DFT results

Acetic acid adsorbed on OH-terminated amorphous Ta2O5 (4.7 OH nm⁻²) (1.27 nm² periodic slab model) was studied in r2SCAN+rVV10 (remark: not checked against measurements; one patch of a glass that a learned potential made; the slab has a lower form), where its molecular E_ads, negative for exothermic adsorption equals -1.56 eV.
RuO4 adsorbed on Mo(110), with half a layer of O in threefold hollows (2×1) (1.12 nm² cell) was studied in rev-vdW-DF2//r2SCAN+rVV10 (remark: not checked against measurements; includes a rearrangement of the surface; the adsorbed molecule has a nearly broken bond), where its molecular E_ads, negative for exothermic adsorption equals -6.35 eV.
H2 adsorbed on a full inhibitor layer of hexamethyldisilazane (bound by SiMe3(NHSiMe3) + H* → SiC3H9* + SiC3H11N; 0.7 per nm²) on model SiOCH: methylated a-SiO2, 2.8 Si-CH3 nm⁻², 1.4 OH nm⁻² (1.45 nm² periodic slab model) was studied in HSE06-D3(BJ)//r2SCAN+rVV10 (remark: r2SCAN+rVV10 missed its lab check on layers' densities and losses; one patch of a glass that a learned potential made; the slab may have a lower form), where its molecular E_ads, negative for exothermic adsorption equals -0.09 eV.
(1,3-cyclohexadiene)(p-cymene)ruthenium adsorbed on OH-terminated amorphous Al2O3 (7.2 OH nm⁻²) (1.11 nm² periodic slab model) was studied in HSE06-D3(BJ)//r2SCAN+rVV10 (remark: not checked against measurements; includes a surface proton's move; one patch of a glass that a learned potential made; the slab has a lower form), where its molecular E_ads, negative for exothermic adsorption equals -1.41 eV.